Compound & Symmetry & Method & Shear modulus (Hill average) [GPa] & Young's modulus (Hill average) [GPa] & Elastic constant C11 [GPa] & Elastic constant C12 [GPa] & Elastic constant C44 [GPa] \\
\hline
cubic Cl$_{6}$Fr$_{2}$KY & Fm-3m & LDA+SOC & 9.76 & 25.81 & 58.15 & 7.34 & 4.47 \\